Simulation summary

Compound, Case, Functional, Remark, Result
bond scission in Al(C₂H₅)₃* to give Al(C₂H₅)₂* and C₂H₅* on Al-terminated Al₃Ti(110) with a pre-existing Br adlayer of 7.1 atoms per nm², slab cell with a surface area of 1.4 nm², optB88-vdW//rev-vdW-DF2, "the same calculation in rev-vdW-DF2 missed its lab check on clean surfaces' barriers; the surface itself rearranges; the layer has a lower arrangement that the search missed; the search may have missed a lower arrangement of the layer; may include a further rebuilding of the surface; only an estimate, as no saddle converged", activation barrier from the adsorbed reactant 1.47 eV
reaction Rh(EtCp)(cod)* → Rh(cyclo[CCH2CH2CHCHCH2CH2CH])(EtCp)* + H* on Rh(211) precovered with 11.2 H per nm², "1.78 nm² cell, cod: 1,5-cyclooctadiene", r2SCAN+rVV10//rev-vdW-DF2, "the same calculation in rev-vdW-DF2 missed its lab check on clean surfaces' barriers; an adsorbate's ring lies on the surface, and has nearly left its metal; the barrier may be too high, as the path starts above the reactants' lowest state; the slab's lower magnetic state isn't used", activation barrier from the adsorbed reactant 0.64 eV
reaction TiBr4* → TiBr3* + Br* on Al-terminated γ-TiAl(110) precovered with 17.5 Al per nm², slab cell with a surface area of 1.37 nm², RPBE//rev-vdW-DF2, -, "activation barrier from the adsorbed reactant 0.14 eV; energy of the transition state relative to the gas-phase reactant -0.24 eV; energy of the transition state less that on the clean surface, both relative to the gas 0.65 eV"
I transfer from adsorbed SiCl₃I to the Mo/Si-terminated tetragonal MoSi₂(110) surface to give SiCl₃* and I*, -, rev-vdW-DF2, this method missed its lab check, activation barrier from the adsorbed reactant 0.16 eV; energy of the transition state relative to the gas-phase reactant -2.14 eV
"surface reaction SiH₂I₂* → SiH₂I* + I* on NiSi (111), Ni/Si-terminated, carrying 1.9 EtCp per nm² beforehand", slab cell with a surface area of 1.54 nm², rev-vdW-DF2, this method missed its lab check on clean surfaces' barriers, activation barrier from the adsorbed reactant 0.04 eV; reverse activation barrier from the separately adsorbed products 1.33 eV; energy of the transition state relative to the gas-phase reactant -0.95 eV
SiH₃N(C(CH₃)(NCH(CH₃)₂))(CH(CH₃)₂)* decomposition to SiH₃* and iPr-amd* on CoSi(100) with Co/Si termination, "iPr-amd: N,N'-diisopropylacetamidinate", RPBE//rev-vdW-DF2, "a lower, chelated state may have been missed; a lower path, on which other bonds change too, may exist; it probably has a faster way to split", activation barrier from the adsorbed reactant 1.79 eV
reaction Ru(tmm)(CO)3* → Ru(tmm)(CO)2* + CO* on Al-terminated RuAl(100) precovered with 1.9 tmm per nm², "1.61 nm² cell, tmm: trimethylenemethane", optB88-vdW//rev-vdW-DF2, the same calculation in rev-vdW-DF2 missed its lab check on clean surfaces' barriers, activation barrier from the adsorbed reactant 0.31 eV; energy of the transition state relative to the gas-phase reactant -1.38 eV
reaction Ti(CH3)2(Cp)* → Ti(CH3)(Cp)* + CH3* on Si/Ti-terminated Ti5Si3(0001), -, optB88-vdW//rev-vdW-DF2, "the same calculation in rev-vdW-DF2 missed its lab check; the program warned about an electronic state; the barrier may be far too high, as the path may not begin at the reactant's lowest pose", activation barrier from the adsorbed reactant 0.44 eV
the reaction Al(CH3)2F* → Al(CH3)2* + F* on Al-terminated Ni2Al3(10-11), -, r2SCAN+rVV10//rev-vdW-DF2, the same calculation in rev-vdW-DF2 missed its lab check, activation barrier from the adsorbed reactant 0.55 eV; energy of the transition state relative to the gas-phase reactant -1.31 eV
reaction Mo((CH3)3CN)2(N(CH3)2)2* → Mo((CH3)3CN)(N(CH3)2)2* + (CH3)3CN* on Mo(321) precovered with 3.0 N(CH3)2 per nm², slab cell with a surface area of 1.67 nm², optB88-vdW//rev-vdW-DF2, the same calculation in rev-vdW-DF2 missed its lab check on clean surfaces' barriers; the program warned about an electronic state; an adsorbed state may be short-lived; the saddle has no imaginary mode on a rigid slab, activation barrier from the adsorbed reactant 1.65 eV
elementary step SiCl₃CH₃* → CH₃* + SiCl₃* over Si/Ti-terminated C54-TiSi₂(131) with lattice axes ordered a < b < c, -, RPBE//rev-vdW-DF2, "the path may rise further; only an estimate, as no saddle converged; further bonds break past the saddle", activation barrier from the adsorbed reactant 0.91 eV; energy of the transition state relative to the gas-phase reactant 0.95 eV
CH₃CH₂I(ads) → CH₃CHI(ads) + H(ads) on Ru(0001) at a F precoverage of 11.8 nm⁻², slab cell with a surface area of 1.02 nm², r2SCAN+rVV10//rev-vdW-DF2, "the same calculation in rev-vdW-DF2 missed its lab check on clean surfaces' barriers; the barrier may be far too high, as the path may not begin at the reactant's lowest pose", activation barrier from the adsorbed reactant 1.62 eV; reverse activation barrier from the separately adsorbed products 0.14 eV; energy of the transition state relative to the gas-phase reactant 0.19 eV
the reaction TaF5* → TaF4* + F* on Si-terminated TaSi2(10-12) precovered with 6.5 CH3 per nm², 1.53 nm² cell, r2SCAN+rVV10//rev-vdW-DF2, "the same calculation in rev-vdW-DF2 missed its lab check on clean surfaces' barriers; the surface itself rearranges; the layer rearranges into a higher form than its reference, and a lower one may exist; getting through the layer probably has a higher barrier", activation barrier from the adsorbed reactant 0.59 eV; energy of the transition state relative to the gas-phase reactant -0.07 eV
reaction Ir(C2H4)2(acac)* → Ir(C2H4)(acac)* + C2H4* on Ir(111) precovered with 15.5 Zn per nm², "1.61 nm² cell, acac: acetylacetonate", rev-vdW-DF2, this method missed its lab check on clean surfaces' barriers, activation barrier from the adsorbed reactant 0.87 eV; energy of the transition state relative to the gas-phase reactant 0.04 eV
*CH₃C(CH)(CH₃)NH₂ → *CH₃C(C)(CH₃)NH₂ + *H over W(110), -, optB88-vdW//rev-vdW-DF2, the same calculation in rev-vdW-DF2 missed its lab check, activation barrier from the adsorbed reactant 0.25 eV
the reaction Ru(PF3)2* → Ru(PF3)* + PF3* on Ru/Si-terminated CsCl-type RuSi(110) precovered with 14.4 Si per nm², 0.97 nm² cell, rev-vdW-DF2, "this method missed its lab check on clean surfaces' barriers; the surface itself rearranges; the layer rearranges into a higher form than its reference, and a lower one may exist; the barrier may be too high, as the path starts above the reactants' lowest state", activation barrier from the adsorbed reactant 1.64 eV
reaction Al(hfac)I* → Al(hfac)* + I* on Al/Cu-terminated η2-CuAl(001) (axes b < c < a), hfac: hexafluoroacetylacetonate, RPBE//rev-vdW-DF2, -, activation barrier from the adsorbed reactant 0.61 eV
reaction Al(CH3CH(CH2)CH3)(iPr-amd)* → Al(CH3CH(CH2)CH3)* + iPr-amd* on Al-terminated NiAl(100), "iPr-amd: N,N'-diisopropylacetamidinate", RPBE//rev-vdW-DF2, DFT didn't follow the whole path, activation barrier from the adsorbed reactant 0.79 eV
Hf(NH)F₂(a) → Hf(NH)F(a) + F(a) on HfN(100)-Hf/N, -, r2SCAN+rVV10//rev-vdW-DF2, the same calculation in rev-vdW-DF2 missed its lab check, activation barrier from the adsorbed reactant 0.85 eV
surface reaction SiFN(CH₃)₂* → N(CH₃)₂* + SiF* on the Si termination of HfSi(210) indexed with b < c < a, -, rev-vdW-DF2, this method missed its lab check; the saddle has no imaginary mode on a rigid slab, activation barrier from the adsorbed reactant 1.11 eV
surface reaction SiH₃Cl_ad → SiH₃_ad + Cl_ad on Si-terminated NbSi₂(10-12) in the presence of 6.5 coadsorbed Br per nm², slab cell with a surface area of 1.53 nm², r2SCAN+rVV10//rev-vdW-DF2, "the same calculation in rev-vdW-DF2 missed its lab check on clean surfaces' barriers; the surface itself rearranges; only an estimate, as no saddle converged", activation barrier from the adsorbed reactant 1.10 eV; reverse activation barrier from the separately adsorbed products 0.91 eV; energy of the transition state relative to the gas-phase reactant 0.79 eV
*SiCl₃CH₃ → *SiCl₂CH₃ + *Cl over Co(0001), -, rev-vdW-DF2, this method missed its lab check; further bonds break past the saddle, activation barrier from the adsorbed reactant 0.55 eV; energy of the transition state relative to the gas-phase reactant 0.08 eV
elementary step SiHCl₃* → SiCl₃* + H* on tetragonal WSi₂(112) (Si termination) with CO pre-adsorbed at 9.6 per nm², slab cell with a surface area of 1.24 nm², RPBE//rev-vdW-DF2, "the surface itself rearranges; the layer rearranges into a lower form than its reference; the layer has a lower arrangement that the search missed; the barrier may be far too high, as the path may not begin at the reactant's lowest pose; the saddle has no imaginary mode on a rigid slab; a structure isn't fully relaxed; counts from the reactant's rearranged layer; the top may be too high, as its layer is in a higher form than the reactant's; the search may have missed a lower arrangement of the layer; may include a further rebuilding of the surface; the layer is metastable; the saddle is mainly another motion than the bond's breaking; the reactant is unbound in this method, so this means little", activation barrier from the adsorbed reactant 1.66 eV
the reaction CH3NHCCH* → CH3NCCH* + H* on Al/Cu-terminated θ-CuAl2(101), -, optB88-vdW//rev-vdW-DF2, the same calculation in rev-vdW-DF2 missed its lab check; the surface itself rearranges, activation barrier from the adsorbed reactant 1.40 eV; energy of the transition state relative to the gas-phase reactant -1.28 eV
the reaction SiFI3* → SiI3* + F* on Si-terminated Mo5Si3(110), -, optB88-vdW//rev-vdW-DF2, "the same calculation in rev-vdW-DF2 missed its lab check; the path may rise further; only an estimate, as no saddle converged; further bonds break past the saddle", activation barrier from the adsorbed reactant 0.02 eV; energy of the transition state relative to the gas-phase reactant -0.85 eV
Ni(CH₂CHCH₂)₂* → Ni(CH₂CHCH₂)(CH₂CCH₂)* + H* on the Si-terminated NiSi₂(111) surface with 5.2 CH₃/nm² preadsorbed, slab cell with a surface area of 1.15 nm², rev-vdW-DF2, this method missed its lab check on clean surfaces' barriers; the surface itself rearranges, activation barrier from the adsorbed reactant 1.62 eV; energy of the transition state relative to the gas-phase reactant 0.00 eV
formation of AlI₂* and I* from AlI₃* on the Al/Rh-terminated RhAl(110) slab with Cl preadsorbed at an areal density of 5.9 nm⁻², slab cell with a surface area of 1.01 nm², rev-vdW-DF2, this method missed its lab check on clean surfaces' barriers; an adsorbate has partly split; a ligand has nearly left the adsorbed molecule; the saddle has no imaginary mode on a rigid slab, activation barrier from the adsorbed reactant 0.36 eV
reaction Sc(Me-amd)Cp2* → Sc(Me-amd)(Cp)* + (Cp)* on Al/Sc-terminated Al3Sc(111) precovered with 15.3 Al per nm², "2.03 nm² cell, Me-amd: N,N'-dimethylacetamidinate", RPBE//rev-vdW-DF2, "the surface itself rearranges; the layer rearranges into a higher form than its reference, and a lower one may exist; the path may rise further; only an estimate, as no saddle converged; the reactant is unbound in this method, so this means little", activation barrier from the adsorbed reactant 1.50 eV
reaction SiCl4* → SiCl3* + Cl* on Si-terminated IrSi(011) (axes b < a < c) precovered with 2.5 CH2CHCH2 per nm², slab cell with a surface area of 1.57 nm², RPBE//rev-vdW-DF2, "the barrier may be too high, as the path starts above the reactants' lowest state; the reactant is unbound in this method, so this means little", activation barrier from the adsorbed reactant 1.78 eV
"loss of CH₃ from adsorbed Al(CH₃)₂Cl, giving Al(CH₃)Cl* and CH₃*, on Al-terminated Al₃Ta(110) already carrying 8.6 CH₃ per nm²", slab cell with a surface area of 1.4 nm², r2SCAN+rVV10//rev-vdW-DF2, "the same calculation in rev-vdW-DF2 missed its lab check on clean surfaces' barriers; the layer has a lower arrangement that the search missed; the layer rearranges into a higher form than its reference, and a lower one may exist", activation barrier from the adsorbed reactant 2.78 eV; energy of the transition state relative to the gas-phase reactant 2.16 eV
dissociation of adsorbed SiCl₂I to adsorbed SiCl₂ and I on Sc/Si-terminated ScSi(010) (unit cell with c < a < b), -, rev-vdW-DF2, this method missed its lab check; further bonds break past the saddle, activation barrier from the adsorbed reactant 0.11 eV
*CCHCHCHCHC → *CCHCHCHCC + *H over Pt(111), -, r2SCAN+rVV10//rev-vdW-DF2, the same calculation in rev-vdW-DF2 missed its lab check, activation barrier from the adsorbed reactant 1.24 eV